Simulation summary

| Crystal | Space group | experiment | Method | Remark | ΔHf [eV/atom] |
|---|---|---|---|---|---|
| Si2V | Fm-3m | Si2V (hexagonal, P6222): formation enthalpy -125.6 kJ/mol | LDA | doubtful: it includes the strain energy of another functional's geometry | 0.2 |
| GaAlP2 | Pmm2 | - | LDA | - | -0.5 |
| F7InLuSc | Amm2 | - | BEEF-vdW | doubtful: it includes the strain energy of another functional's geometry | -3.6 |
| Ce2O2Se | P-3m1 | - | HSE06 | - | -3.5 |
| CsO2Y | P63/mmc | - | LDA | doubtful: it includes the strain energy of another functional's geometry | -3.0 |
| ordered GeS0.5SeTe0.5 | P3m1 | - | rVV10 | - | -0.1 |
| AlSnV6 | Pm-3 | - | OFR2 | doubtful: it includes the strain energy of another functional's geometry | -0.1 |
| Al6P5Sb | P3m1 | - | r2SCAN | - | -0.6 |